First-principles data

| compound | symmetry | case | functional | remark | result |
|---|---|---|---|---|---|
| RuCo4Ni | Amm2 | (110) surface, 6.4 Å film | HSE06 | doubtful: it includes the strain energy of another functional's geometry | γ_surf 1.74 J/m2 |
| Cd4HgS3Se2 | Imm2 | (010) surface, 10.5 Å film | HSE06 | - | computed VBM–CBM gap 2.01 eV |
| rock-salt NbC | Fm-3m | Sc substituting for Nb, 1 in 16 | PET-OMat-S (machine-learned potential) | - | substitution energy E_sub -0.91 eV |
| (010) YPtAg surface | Cmcm, no. 63 | 4.8 Å film | PBEsol | - | workfunction 2.58 eV |
| sphalerite ZnTe | - | Re_Zn, 1 in 16 | PBEsol | - | length of lattice vector a 6.064 Å; ⟨d_NN⟩ (dopant site, 4-fold coordination) 2.568 Å; ΔV/V (per-atom volumes) -0.092 % |
| (11-20) Sr2AuN surface | R-3m, no. 166 | 3.8 Å film | r2SCAN | - | ⟨d_NN⟩ 2.569 Å; film thickness (nucleus to nucleus) 2.401 Å; shortest interatomic distance 2.368 Å |
| MgI2 | R-3m, no. 166 | two-dimensional structure, 3 layers | HSE06+D3 | - | VBM depth below vacuum 7.06 eV |
| LaAu4ZnAl2 | R-3m, no. 166 | Al_Au^{×} (4-fold site), 32-atom cell | HLE17 | - | near-Fermi-level density of states (DOS, window half-width ≈ 0.4 eV) 0.849 states/eV per atom |